We ran r2SCAN+rVV10 on the reaction B-C + NH3 → B-NH2 + H-C of one molecule with one B-C bond in amorphous Si28B24N54C8H10 cell representing SiBCN with 8 at.% H (at one 1.64 Å bond picked for a low transition state and for a low product, with the attacked B bonded to 1 N and 2 C, and the leaving C to 2 B and 2 Si at angles of 91°, 117° and 121° to the bond, in the product) (remark: the glass is a bond-switching model) and found that its separation between the B under attack and the departing C is 2.99 Å, its separation between the B under attack and the incoming molecule's N is 1.41 Å, its distance between the attacking molecule's nitrogen and the transferring hydrogen is 2.54 Å and its C(leaving)–H(transferred) distance is 1.10 Å.